transition-state theory on RPBE//r2SCAN+rVV10 run on 6-coordinate surface site on α-AlF3(01-12), ligand transfer F* + HBr → Br* + HF, which hands Br to a top Al atom (originally bonded to 6 F), surface area of 1.92 nm² per cell (remark: r2SCAN+rVV10 missed its lab check on barriers; a higher saddle may lie on the way; a lower path may exist) finished: log10 of the rate per empty site in s⁻¹ for gas-phase reactant at 1 Torr crossing the barrier at 150 °C = -9.0, log10 of the rate per empty site in s⁻¹ for gas-phase reactant at 1 Torr crossing the barrier at 250 °C = -6.9, log10 of the rate per empty site in s⁻¹ for gas-phase reactant at 1 Torr crossing the barrier at 350 °C = -5.4, base-10 logarithm of the forward rate constant in s⁻¹ at 150 °C, with the adsorbed state as the initial state = -0.6, base-10 logarithm of the forward rate constant in s⁻¹ at 250 °C, with the adsorbed state as the initial state = 2.0, base-10 logarithm of the forward rate constant in s⁻¹ at 350 °C, with the adsorbed state as the initial state = 3.8